Calculated properties

| Formula | Space group | Case | Theory | Remark | Result |
|---|---|---|---|---|---|
| VNbP$_2$ | Pmc2$_1$, orthorhombic | - | hybrid DFT (HSE06) | - | formation energy -0.94 eV per atom |
| VWGe$_4$ | C2/m, monoclinic | - | DFT (r2SCAN) | - | density of states within about 0.4 eV of the Fermi level 0.343 states/eV per atom; highest zone-centre vibration of the computed cell 280.9 cm⁻¹ |
| HfTiZn4Al2 | P-6m2 | - | DFT (r2SCAN) | - | density of states within about 0.2 eV of the Fermi level 0.631 states/eV per atom |
| Cs$_2$Ag$_3$H$_5$ | C2/m, monoclinic | - | DFT (r2SCAN) | - | formation energy 0.01 eV per atom |
| Zn$_2$Ga$_2$O$_5$ | R3m, rhombohedral | -3% biaxial strain parallel to (10$\bar{1}$0) | hybrid DFT (HSE06) | - | lattice constant a 3.247 Å; lattice constant c 32.66 Å; density 6.059 g/cm³; mean distance to the nearest neighbour 1.927 Å; shortest distance from O to its first shell of neighbours 1.842 Å; longest distance from O to its first shell of neighbours 2.164 Å |
| BaSrRuCdO$_6$ | Cm, monoclinic | - | DFT (r2SCAN) | - | magnetic moment 0.20 μB per atom |
| ordered In$_{0.6}$Al$_{0.4}$As$_{0.6}$Sb$_{0.4}$ | R3m, rhombohedral | -1.5% biaxial strain parallel to (10$\bar{1}$0) | DFT (r2SCAN) | - | strain normal to the (10-10) plane 1.123 % |
| CuNO3 | R-3c | - | DFT (PBEsol) | without LO-TO splitting | highest zone-center phonon 1243 cm⁻¹ |